Compound & Space group & System & Method & Remark & Formation energy E$_f$ [eV] \\
\hline
LaPd$_6$Bi & P4/mmm, tetragonal & neutral Pd$_\text{i}$, 32 atoms per supercell, pure elements as reference & optB88-vdW & doubtful: it includes the strain energy of another functional's geometry & 1.07 \\
Ca2Rh3P & R-3m & neutral P vacancy, 24-atom cell, from the pure elements & OFR2 & - & 3.92 \\
LaBiO$_3$ & P2$_1$/c, monoclinic & neutral V$_\text{Bi}$, 40 atoms per supercell, pure elements as reference & HSE06 & doubtful: it includes the strain energy of another functional's geometry & 2.68 \\
VNi$_2$Te$_3$ & P2$_1$/m, monoclinic & neutral v$_\text{Ni}$ (8-fold site), 24 atoms per supercell, pure elements as reference & PET-OMat-S (machine-learned potential) & doubtful: it includes the strain energy of another functional's geometry & 0.87 \\